DFT results

| formula | symmetry | system | method | remark | result |
|---|---|---|---|---|---|
| Y3C | Immm | - | r²SCAN+rVV10 | - | pressure derivative of the highest mode frequency 5.7 cm-1/GPa; Grüneisen parameter of the highest-frequency mode 0.86; minimum of −∂ln ω_i/∂ln V over modes with ω_i ≥ 50 cm-1 -0.3; modulus of volume elasticity 58 GPa |
| ordered ZnSe0.5S0.5 | R3m | - | r2SCAN | signs depend on the cell's orientation | piezoelectric tensor component e15 -0.03 C m⁻²; piezoelectric tensor component e22 -0.04 C m⁻²; piezoelectric tensor component e31 -0.02 C m⁻²; piezoelectric tensor component e33 0.08 C m⁻² |
| Ca2InN | Cmcm | - | r2SCAN | - | RMS atomic displacement (N, a axis, 298 K) 0.083 angstrom; u_rms(N) along b at 298 K 0.093 angstrom; r.m.s. amplitude of thermal vibration of N along the c-axis at T = 298 K 0.096 angstrom |
| BaSr2MoN4 | Pmn21 | - | r2SCAN | - | refractive index for polarisation parallel to the a-axis 2.259; refractive index n_b (E ∥ b) 2.213; n (E ∥ c) 2.245 |
| Ba3LaMn2O8 | Amm2 | - | r²SCAN+U | has imaginary modes; may be too low, without LO-TO splitting | highest phonon frequency ω_max 567 cm^-1 |
| BaAgGaF6 | P312 | electron carriers | r²SCAN + spin-orbit coupling | - | thermopower S with 1e+18 carriers/cm³ at 900 K -567 μV K⁻¹; thermopower S with 1e+19 carriers/cm³ at 900 K -370 μV K⁻¹; thermopower S with 1e+20 carriers/cm³ at 900 K -183 μV K⁻¹ |
| ordered CdGeAs1.5P0.5 | C2 | - | r²SCAN+rVV10 and r²SCAN | - | piezoelectric stress coefficient e_33 maximized over crystal orientation 0.07 C m⁻²; maximum longitudinal piezoelectric strain coefficient 0.7 pC/N; maximum shear piezoelectric coefficient d 3.1 pC/N; hydrostatic piezoelectric strain coefficient (magnitude) 0.5 pC/N; largest longitudinal piezoelectric voltage constant 5.2 mV m/N; maximum thickness-mode electromechanical coupling coefficient k_t² 0.0 % |
| tetrataenite (FeNi) | - | - | PBEsol | - | Drude plasma energy ħω_p in the majority-spin channel 5.1 eV; majority-spin density of states at the Fermi level 0.23 per eV per atom; EPC constant λ (majority spin) 0.10; majority-spin transport electron-phonon coupling constant 0.084; minority-spin plasma energy 3.9 eV; N(E_F) for minority spin 0.40 per eV per atom |
| CaBi4O9 | P2/c | - | r²SCAN + spin-orbit coupling | The undoped crystal's own electrons and holes change the coefficient by 10 μV/K or more up to 10¹⁸ per cm³ at 900 K, and the second set's often at heavier doping and lower temperature too. Those values hang on the gap, and on giving electrons and holes the same relaxation time. r2SCAN usually makes a gap too narrow. HSE06 gives these bands a gap of 2.13 eV | undoped Seebeck coefficient α at 900 K (scattering rate ∝ DOS) -625 μV K⁻¹ |
| LaMg2TaN4 | Pmn21 | for T = 300 K | r2SCAN | - | heat-carrier mean free path (median) 120 nm; median group velocity of heat-carrying phonons 2.8 km/s; τ_median of heat-conducting phonons 32 ps |
| EuCuSF | P4/nmm | - | r2SCAN | without LO-TO splitting | highest-frequency Γ mode without LO–TO splitting 323 cm^-1 |
| Al2BiP | I-42d | for T = 300 K | r²SCAN+rVV10 | - | heat-carrier mean free path (median) 750 nm; median group velocity of heat-carrying phonons 2.4 km/s; τ_median of heat-conducting phonons 300 ps |